optB88-vdW on rev-vdW-DF2 geometries run on bare TiC(100), ordered monolayer of the amine C8H19N (R-NH2 → RNH2*, R = octyl), 3.57 molecules per nm², 1 per cell (remark: not checked against measurements) finished: grafting energy per molecule from the vapour onto the ungrafted surface (favourable when negative) = -1.77 eV
BEEF-vdW on rev-vdW-DF2 geometries run on bare rutile SnO2(110), ordered monolayer of the phosphonic acid C11H25O4P (R-PO(OH)2 → RPO3H* + H*, R = 11-hydroxyundecyl, H* on a surface anion), 2.33 molecules per nm², 1 per cell (remark: not checked against measurements; sensitive to the slab's thickness; protons moved, so the layer isn't quite the equation's product) finished: grafting energy per molecule from the vapour onto the ungrafted surface (favourable when negative) = -3.85 eV
rev-vdW-DF2 run on bare TiN(100), ordered monolayer of the alkyne C20H38 (R-C≡CH → RCC* + ½ H2, R = octadecyl), 3.74 molecules per nm², 1 per cell (remark: not checked against measurements) finished: grafting energy per molecule from the vapour onto the ungrafted surface (favourable when negative) = -1.77 eV, grafting energy per unit area from the vapour onto the ungrafted surface (negative = favourable) = -6.6 eV/nm², work function Φ of the uncoated substrate = 3.20 eV
rev-vdW-DF2 run on pristine Ni(111), ordered monolayer of the phosphonic acid C12H24F3O3P (R-PO(OH)2 → RPO3H* + ½ H2, R = 12,12,12-trifluorododecyl), surface density 4.81 molecules per nm², 1 in each cell (remark: not checked against measurements) finished: grafting energy per molecule from the vapour onto the ungrafted surface (favourable when negative) = -2.32 eV, grafting energy per unit area from the vapour onto the ungrafted surface (negative = favourable) = -11.2 eV/nm², work function Φ of the uncoated substrate = 5.36 eV
r²SCAN+rVV10 on rev-vdW-DF2 geometries run on bare m-ZrO2(001) surface, ordered monolayer of the sulfonic acid C8H18O3S (R-SO3H → RSO3* + H*, R = octyl, H* on a surface anion), surface density 3.73 molecules per nm², 1 in each cell (remark: not checked against measurements; the surface may rebuild to a lower form) finished: grafting energy per molecule from the vapour onto the ungrafted surface (favourable when negative) = -3.63 eV
r²SCAN+rVV10 on rev-vdW-DF2 geometries run on bare Ag(111), ordered monolayer of the amine C18H39N (R-NH2 → RNH2*, R = octadecyl), 4.63 molecules per nm², 1 per cell (remark: not checked against measurements) finished: grafting energy per molecule from the vapour onto the ungrafted surface (favourable when negative) = -2.00 eV, work function Φ of the uncoated substrate = 4.53 eV
BEEF-vdW on rev-vdW-DF2 geometries run on H–Ge(100)-2×1 (two H per dimer, one on each Ge), ordered monolayer of the alkene C13H26O (Ge-H* + R-CH=CH2 → Ge-CH2CH2R*, R = 11-hydroxyundecyl), surface density 3.13 molecules per nm², 1 in each cell (remark: not checked against measurements) finished: grafting energy per molecule from the vapour onto the ungrafted surface (favourable when negative) = -1.88 eV
optB88-vdW on rev-vdW-DF2 geometries run on pristine Pt(111), ordered monolayer of the carboxylic acid C12H24O2 (R-COOH → RCOO* + ½ H2, R = undecyl), surface density 3.75 molecules per nm², 1 in each cell (remark: not checked against measurements) finished: grafting energy per molecule from the vapour onto the ungrafted surface (favourable when negative) = -1.51 eV
rev-vdW-DF2 run on bare Al(111), ordered monolayer of the carboxylic acid C7HF5O2 (R-COOH → RCOO* + ½ H2, R = pentafluorophenyl), 2.9 molecules per nm², 1 per cell (remark: not checked against measurements; a thicker slab binds a little more weakly) finished: grafting energy per molecule from the vapour onto the ungrafted surface (favourable when negative) = -2.13 eV, grafting energy per unit area from the vapour onto the ungrafted surface (negative = favourable) = -6.2 eV/nm²
optB88-vdW on rev-vdW-DF2 geometries run on hexagonal La2O3, clean (0001) surface, ordered monolayer of the carboxylic acid C11H5F17O2 (R-COOH → RCOO* + H*, R = 1H,1H,2H,2H-perfluorodecyl, H* on a surface anion), surface density 2.99 molecules per nm², 2 in each cell (remark: not checked against measurements; includes a rearrangement of the surface) finished: grafting energy per molecule from the vapour onto the ungrafted surface (favourable when negative) = -3.04 eV
optB88-vdW on rev-vdW-DF2 geometries run on hydroxylated α-Al2O3(1-102), with 4.1 terminal OH and 4.1 bridging OH per nm², ordered monolayer of the aminosilane C22H49NSi (O-H* + R-SiMe2(NMe2) → O-SiMe2R* + HNMe2, R = octadecyl), 2.05 molecules per nm², 1 per cell (remark: not checked against measurements) finished: grafting energy per molecule from the vapour onto the ungrafted surface (favourable when negative) = -3.04 eV
r²SCAN+rVV10 on rev-vdW-DF2 geometries run on pristine NiAl(110), ordered monolayer of the alkyne C6H10 (R-C≡CH → RCC* + ½ H2, R = butyl), surface density 4.33 molecules per nm², 1 in each cell (remark: not checked against measurements) finished: grafting energy per molecule from the vapour onto the ungrafted surface (favourable when negative) = -1.76 eV, work function Φ of the uncoated substrate = 4.90 eV